Simulation summary

## (0001) face of β-Si<sub>3</sub>N<sub>4</sub> bearing 6.0 NH<sub>2</sub> and 6.0 NH per 100 Å², reaction N-H* + SiH2I2 → N-SiHI2* + H2 (first ligand exchange), 1.50 nm² cell
HSE06-D3(BJ)//r2SCAN+rVV10 results
theoretical band gap of the thin slab before the reaction step (surface states included): 4.14 eV
highest occupied level of the slab relative to the vacuum level before the reaction: -4.87 eV
energy of the slab's lowest unoccupied state relative to the vacuum level before reaction: -0.73 eV
theoretical thin-slab band gap including surface states at the transition state: 3.69 eV
theoretical E<sub>LUMO</sub> − E<sub>HOMO</sub> of the thin slab after the step (surface states counted, any volatile product removed): 3.86 eV
E<sub>HOMO</sub> (slab, vs. vacuum, after reaction, any gas product removed): -5.53 eV

## reaction Ru(CH3NC(CH3)NCH2)(Me-amd)(CO)2* → Ru(Me-amd)(CO)2* + CH3NC(CH3)NCH2* on Ru(10-15), Me-amd: N,N'-dimethylacetamidinate
rev-vdW-DF2 results
remark: this method puts whole depositions too far uphill
ΔE of reaction with adsorbates at infinite separation: -1.42 eV

## oxygen vacancy (V_O) close to the interface between amorphous Al<sub>2</sub>O<sub>3</sub> and amorphous InGaZn<sub>4</sub>O<sub>7</sub>, 5.1 Å into the amorphous Al2O3 from interface 2, at a site bonded to 3 Al
HISS results
remark: one site in one model; a lower structure may be missing; the same calculation in HSE06 missed its lab check
effective correlation energy U (negative for negative-U behavior), charge state +1: -1.07 eV

## gas-phase oxidative addition CoCp(CO) + H2 → CoH2Cp(CO)
ωB97M-V//ωB97X-D3(BJ) results
remark: this method missed its lab check on transition metals' reaction enthalpies
H(products) − H(reactants) at 298 K: -18.3 kJ mol⁻¹
reaction free energy ΔG at 100 °C and 1 bar: 33.4 kJ mol⁻¹
reaction free energy ΔG at 200 °C and 1 bar: 47.6 kJ mol⁻¹
reaction free energy ΔG at 300 °C and 1 bar: 62.0 kJ mol⁻¹
reaction free energy ΔG at 400 °C and 1 bar: 76.4 kJ mol⁻¹

## ZrSiO<sub>4</sub> (zirconium orthosilicate) (I4<sub>1</sub>/amd), Al replacing Si
HSE06 hybrid DFT results
remark: not checked against measurements
zero-phonon line for electron capture in charge state 0: 5.83 eV
relaxation energy for electron capture in charge state 0: 1.39 eV
avg. phonon energy (e⁻ capture at q = 0): 63 meV
lower-bound estimate of the Huang–Rhys parameter S for electron trapping in charge state 0: 22.1
classical barrier for nonradiative electron capture in the 0 charge state: 3.55 eV
vertical emission energy for radiative electron capture by the 0 state: 4.44 eV

## a-InGaZnO (In:Ga:Zn = 1:3:2), O atom (bonded to 2 Ga and 1 Zn at 1.88 to 2.04 Å), defect-free, quenched sample 5
HSE06 on r2SCAN geometries results
remark: such values missed their lab check; a learned potential made the glass
¹⁷O quadrupolar coupling constant C_Q: 3.26 MHz

## Al<sub>4</sub>Mo (Cm)
optB88-vdW//rev-vdW-DF2 results
remark: not checked against measurements
harmonic ΔG of formation at 200 °C: -0.243 eV atom⁻¹
harmonic ΔG of formation at 300 °C: -0.239 eV atom⁻¹
harmonic ΔG of formation at 400 °C: -0.235 eV atom⁻¹

## reaction Si(CH3)2(OCH(CH2N(CH3)2)(CH3))* → dmap* + Si(CH3)2* on Cu(111), dmap: 1-dimethylamino-2-propoxide
r2SCAN+rVV10//rev-vdW-DF2 results
remark: not checked against measurements
ΔE of reaction with adsorbates at infinite separation: 0.63 eV